bare TiN(100) versus amorphous SiO2 with 4.1 OH per nm², initial uptake of (2,4-dimethylpentadienyl)(ethylcyclopentadienyl)ruthenium after the inhibitor bis(dimethylamino)dimethylsilane (100 Pa; a full layer wherever it stays), precursor at 10 Pa
functional: transition-state theory on rev-vdW-DF2//r²SCAN+rVV10 (no better than guessing on published processes)
remark: this method missed its lab check on sticking probabilities; first steps on ideal surfaces, not a film's selectivity; one patch of a glass that a learned potential made; the limits are for a further step that takes 1 s or no time; the slab has a lower form; this approach missed its lab check on selectivity; uptake on SiO2 is rough; uptake on TiN(100) may be too low
log₁₀ of uptake rate on TiN(100) over SiO2 (lower limit, 150 °C): 9.6
log₁₀ of uptake rate on TiN(100) over SiO2 (lower limit, 250 °C): 5.1
upper-bound log10 uptake-rate ratio TiN(100)/SiO2 at 150 °C: 12.9
upper-bound log10 uptake-rate ratio TiN(100)/SiO2 at 250 °C: 9.2